compound  space group  case  method  energy relative to the ordered P-43m structure [meV per atom]
ordered AlSb0.75P0.25  Amm2, #38  Ima2 order  DFT-PBEsol  9.590